DFT results

| Crystal | Case | Method | Remark | Result |
|---|---|---|---|---|
| Fm-3m ZrO2(110), distorted by relaxation, on Pm-3m RuAl(110) | - | r2SCAN+rVV10 | an idealized interface; this method failed its lab check | clamped-ion inverse interface capacitance -0.7 m²/F; interface contribution to EOT (frozen ions) -0.3 angstrom |
| Gd3Si5 in contact with 6H-SiC (0001) | - | r2SCAN with HSE06 band edges | this method failed its lab check; 4f levels left out | n-type barrier height 0.63 eV; p-type barrier height 2.28 eV |
| largely disordered Ti3Sc/a-HfO2 gate stack, with 2 interfacial O atoms per nm² | - | r²SCAN | a learned potential made the glass | workfunction of the detached gate metal 3.404 eV; W_sep (unrelaxed) 4.396 J m⁻² |
| YF3 (111) covered by Ta (110) | - | r2SCAN+rVV10 | this method failed a lab check: a work of adhesion's change between two substrates | reversible work per unit area to separate the interface into two free surfaces 0.99 J m⁻²; work of adhesion (lesser of the work of separation and twice the metal surface energy) 0.99 J m⁻²; contact angle (CA) 131 deg |
| TiSi(111) film on Si(001) substrate, Sc on the Ti site at the interface | 1.12 x 10^14 cm^-2 | HSE06 | an idealized interface; the same calculation in r2SCAN failed its lab check | electron Schottky barrier height 0.54 eV; Schottky barrier height for holes 0.61 eV |
| α-silicon nitride-type Si3N4 (10−10) covered by Pt (001) | - | r2SCAN+rVV10 | - | interfacial separation 1.75 angstrom |
| BeO (10−10) covered by Hf (0001) | - | r2SCAN+rVV10 with HSE06 band edges | - | n-type barrier height 4.62 eV |
| interface of Mg0.125Zn0.875O with Mg0.375Zn0.625O (substrate: ZnO(0001)) | - | HSE06 + SOC | this method failed a lab check: barrier for holes | VBO (Mg0.125Zn0.875O relative to Mg0.375Zn0.625O) 0.223 eV |